Computed values

crystal, space group, functional, result
Ba₂AgAl₂, C2/c, r²SCAN, average Bader charge of Ba 1.08 e; average Bader charge of Ag -1.56 e; average Bader charge of Al -0.30 e
YBi₄S₇, Cm, r²SCAN+rVV10, average Bader charge of Y 2.03 e; average Bader charge of Bi 1.28 e; average Bader charge of S -1.02 e
BaAuSnTe₃, P2₁/m, r²SCAN+rVV10, average Bader charge of Ba 1.38 e; average Bader charge of Au -0.26 e; average Bader charge of Sn 0.81 e; average Bader charge of Te -0.65 e
BaLaPd₄Sn₂, P6̄m2, r²SCAN, average Bader charge of Ba 1.29 e; average Bader charge of La 1.63 e; average Bader charge of Pd -0.77 e; average Bader charge of Sn 0.07 e
YAgNiF₆, P3̄1c, r²SCAN+U, average Bader charge of Ag 0.82 e; average Bader charge of Y 2.39 e; average Bader charge of Ni 1.48 e; average Bader charge of F -0.78 e
Cs₂K₂CdAs₂, R3̄m, r²SCAN+rVV10, average Bader charge of Cs 0.68 e; average Bader charge of K 0.76 e; average Bader charge of Cd -0.08 e; average Bader charge of As -1.41 e
KHg₂AuBr₈, P1̄, r²SCAN+rVV10, average Bader charge of K 0.85 e; average Bader charge of Hg 0.70 e; average Bader charge of Au 0.56 e; average Bader charge of Br -0.35 e
LiBiP₂O₇, P2₁, r²SCAN, average Bader charge of Li 0.91 e; average Bader charge of Bi 2.15 e; average Bader charge of P 3.87 e; average Bader charge of O -1.54 e
Tl3GdS3, P21/m, r²SCAN+rVV10, average Bader charge of Tl 0.53 e; average Bader charge of Gd 1.91 e; average Bader charge of S -1.17 e
Y₅PtGa₂, I4/mcm, r²SCAN, average Bader charge of Y 1.41 e; average Bader charge of Pt -3.12 e; average Bader charge of Ga -1.98 e
Sc₃Zn, Immm, r²SCAN, average Bader charge of Zn -2.13 e
MgNi₄Sn, F4̄3m, r²SCAN, average Bader charge of Mg 1.63 e; average Bader charge of Ni -0.45 e; average Bader charge of Sn 0.19 e
La2YMg3Ir2Pt, Amm2, r²SCAN, average Bader charge of La 1.32 e; average Bader charge of Y 1.65 e; average Bader charge of Mg 1.43 e; average Bader charge of Ir -2.62 e; average Bader charge of Pt -3.34 e
SmCuTeS, Pbca, r²SCAN, average Bader charge of Sm 1.86 e; average Bader charge of Cu 0.20 e; average Bader charge of Te -0.80 e; average Bader charge of S -1.27 e
YAg₂Ga₂, P4/nmm, r²SCAN, average Bader charge of Y 1.73 e; average Bader charge of Ag -0.75 e; average Bader charge of Ga -0.12 e
Hf₂GaSb₃, P4̄m2, r²SCAN, average Bader charge of Hf 1.47 e; average Bader charge of Ga -0.34 e; average Bader charge of Sb -0.87 e
Sr₂PbV₂O₈, R3m, r²SCAN, average Bader charge of Sr 1.68 e; average Bader charge of Pb 1.49 e; average Bader charge of V 2.23 e; average Bader charge of O -1.16 e
Ba₅Ag₂Zn₅, C2/m, r²SCAN, average Bader charge of Ba 1.11 e; average Bader charge of Ag -0.88 e; average Bader charge of Zn -0.76 e
wurtzite LaN, P6₃mc, r²SCAN, average Bader charge of La 1.80 e; average Bader charge of N -1.80 e
BaSnO3, P21/c, r²SCAN, average Bader charge of Ba 1.57 e; average Bader charge of Sn 2.49 e; average Bader charge of O -1.35 e
K₂AgPbCl₅, Cmc2₁, r²SCAN+rVV10, average Bader charge of K 0.86 e; average Bader charge of Ag 0.55 e; average Bader charge of Pb 1.31 e; average Bader charge of Cl -0.72 e
PtZn₃, Pmmn, r²SCAN, average Bader charge of Pt -1.14 e; average Bader charge of Zn 0.38 e
Sc₄InGaO, Cmcm, r²SCAN, average Bader charge of Sc 1.48 e; average Bader charge of In -2.17 e; average Bader charge of Ga -2.20 e; average Bader charge of O -1.54 e
Ag4Te, I4/m, r²SCAN, average Bader charge of Ag 0.07 e; average Bader charge of Te -0.30 e
La₂TaIr₄Si₃, P4̄m2, r²SCAN, average Bader charge of La 1.58 e; average Bader charge of Ta 1.30 e; average Bader charge of Ir -1.59 e; average Bader charge of Si 0.64 e
CsMnInTe₃, C2/c, r²SCAN+rVV10, average Bader charge of Cs 0.80 e; average Bader charge of Mn 0.95 e; average Bader charge of In 0.83 e; average Bader charge of Te -0.86 e
Ta₂C, Pnma, r²SCAN, average Bader charge of Ta 1.02 e; average Bader charge of C -2.04 e
Ba₃CaSb₂O₆, P3̄m1, r²SCAN, average Bader charge of Ba 1.48 e; average Bader charge of Ca 1.56 e; average Bader charge of Sb 1.17 e; average Bader charge of O -1.39 e
K₅AgO₂Cl₂, Cmmm, r²SCAN+rVV10, average Bader charge of K 0.82 e; average Bader charge of Ag 0.26 e; average Bader charge of O -1.31 e; average Bader charge of Cl -0.86 e
Fe5Co3, P2/m, r²SCAN, average Bader charge of Fe 0.14 e; average Bader charge of Co -0.24 e
NpTe, Fm-3m, r²SCAN+rVV10, average Bader charge of Np 1.40 e; average Bader charge of Te -1.40 e
PtSbAs, P2₁/c, r²SCAN, average Bader charge of Pt -0.63 e; average Bader charge of Sb 0.61 e; average Bader charge of As 0.02 e